Computed values

fcc Cu(111) (slab: large) was studied in RPBE (remark: relaxed again to a volume 8% larger than its try's), where its S adsorption energy (RPBE) equals -0.91 eV.
rhombohedral CaIrF6(01-12) (R-3) was studied in r2SCAN meta-GGA, where its surface energy γ equals 0.32 J/m2.